1. LuTe in P-6m2, on the lattice of ZrTe: DFT (PBEsol) (remark: without LO-TO splitting) ω_max(Γ) 203 cm⁻¹
2. Hf2N2O in C2/m: DFT (PBEsol) (remark: without LO-TO splitting) ω_max(Γ) 679 cm⁻¹
3. ordered In0.25Ga0.75Te0.5Se0.5 in R3m, -0.5% biaxial strain in the (0001) plane: rVV10 (remark: without LO-TO splitting) ω_max(Γ) 267 cm⁻¹
4. Sc2S in P6_3mc: DFT (PBEsol) (remark: without LO-TO splitting) ω_max(Γ) 353 cm⁻¹
5. In2B3AsBi4 in R3m: DFT (r2SCAN) (remark: without LO-TO splitting) ω_max(Γ) 595 cm⁻¹
6. BeZn3STe3 in R3m: DFT (PBEsol) (remark: without LO-TO splitting) ω_max(Γ) 443 cm⁻¹
7. W3Rh2Pt in P3m1: DFT (PBEsol) (remark: without LO-TO splitting) ω_max(Γ) 228 cm⁻¹
8. Sr2Ta2O7 in Cmcm, at 20 GPa: DFT (PBEsol) (remark: without LO-TO splitting) ω_max(Γ) 977 cm⁻¹
9. SrMgZnGa2 in I-4m2: optB88-vdW (remark: without LO-TO splitting) ω_max(Γ) 259 cm⁻¹
10. PbCdSSe in P3m1: DFT (r2SCAN) (remark: without LO-TO splitting) ω_max(Γ) 290 cm⁻¹
11. Sr2CaPbTe4 in P2/m, +0.5% uniaxial strain along [001]: DFT (PBEsol) (remark: without LO-TO splitting) ω_max(Γ) 175 cm⁻¹
12. SrTiSb in I4/mmm, -0.5% biaxial strain in the (110) plane: MACE-MPA-0 (machine-learned potential) (remark: without LO-TO splitting) ω_max(Γ) 164 cm⁻¹
13. zincblende BeO, at 8 GPa: DFT (r2SCAN) (remark: without LO-TO splitting) ω_max(Γ) 740 cm⁻¹ [experimental value: BeO (bromellite, P63mc) at ambient pressure: highest zone-centre phonon 1097 cm⁻¹ (Raman)]
14. Au2In in Cmcm: DFT (PBEsol) (remark: without LO-TO splitting) ω_max(Γ) 145 cm⁻¹
15. W3S2Se4 in P3m1: rVV10 (remark: without LO-TO splitting) ω_max(Γ) 346 cm⁻¹
16. Cd4SnSSe4 in R3m, on the lattice of Pb4SnSSe4: DFT (r2SCAN) (remark: without LO-TO splitting) ω_max(Γ) 208 cm⁻¹